DFT results

monoclinic Co1 K3 O17 Si2 Ta4 (space group C2/m) / HSE / calculated minimum direct energy gap 3.72 eV
Rb2KZrTeBrF4 (space group I4mm) / HSE / calculated minimum direct energy gap 4.11 eV / calculated E_g (with SOC) 3.79 eV
cubic TiV2O4 (titanium vanadium oxide) (space group Fd-3m) / r²SCAN / calculated minimum direct energy gap 0.87 eV
Ca3Mn4Bi4Te (space group R-3m) / HSE / calculated minimum direct energy gap 1.40 eV
monoclinic As1 Se2 (space group P2_1) / HSE / calculated minimum direct energy gap 1.33 eV
AgBiO2 (space group P21/m) / HSE / calculated minimum direct energy gap 2.82 eV
GeV2O7 (space group Pa-3) / r²SCAN+rVV10 / calculated minimum direct energy gap 2.81 eV
wurtzite LiCl / HSE / calculated minimum direct energy gap 7.35 eV; vs observed: LiCl (NaCl structure, Fm-3m): band gap 9.5 eV (approximate value)
VO (space group Pbcm) / HSE / calculated minimum direct energy gap 3.45 eV / theoretical density 5.64 g/cm³ / formation energy with respect to competing phases 14 meV/atom; vs observed: VO (Fm-3m): density 5.758 g/cm³
tetragonal Cu2 Ge1 O4 (space group I4_1/a) / r²SCAN+U+rVV10 / calculated minimum direct energy gap 1.97 eV
tetragonal Li4BeSe3 (lithium beryllium selenide) (space group I4_1/a) / HSEsol / calculated minimum direct energy gap 3.38 eV / calculated E_g (with SOC) 3.31 eV / theoretical density 3.33 g/cm³ / formation energy with respect to competing phases 121 meV/atom
triclinic Cu3Al20Sb21 (copper aluminum antimonide) (space group P1) / HSE / calculated minimum direct energy gap 1.31 eV / calculated E_g (with SOC) 1.03 eV
monoclinic InTiIrO5 (indium titanium iridium oxide) (space group Cc) / r²SCAN+U / calculated minimum direct energy gap 1.53 eV
orthorhombic SrHf2O5 (strontium hafnium oxide) (space group Fddd) / r²SCAN / calculated minimum direct energy gap 4.56 eV
orthorhombic FeGa2N3 (iron gallium nitride) (space group Cmc2_1) / HSE / calculated minimum direct energy gap 3.39 eV
Cu3BeO4 (space group P42/mmc) / PBE0 / calculated minimum direct energy gap 3.39 eV / theoretical density 5.62 g/cm³ / formation energy with respect to competing phases 21 meV/atom
Bi2NiHfO6 (space group Pc) / HSE06+D3 / calculated minimum direct energy gap 3.96 eV / theoretical density 9.58 g/cm³
ScAlO3 (space group R3c) / HSE / calculated minimum direct energy gap 6.80 eV
hexagonal ScInS2 (scandium indium sulfide) (space group P6_3/mmc) / HSE / calculated minimum direct energy gap 2.21 eV
monoclinic SrPtSe2 (strontium platinum selenide) (space group P2_1/c) / r²SCAN / calculated minimum direct energy gap 1.22 eV
triclinic Ag2 O5 Si1 Zn2 (space group P-1) / r²SCAN / calculated minimum direct energy gap 0.55 eV
M'-type GdTaO4 / HSE / calculated minimum direct energy gap 6.08 eV
Fe3GaO6 (space group R32) / r²SCAN+U / calculated minimum direct energy gap 2.42 eV
post-aragonite BaCO3 / r²SCAN / calculated minimum direct energy gap 5.32 eV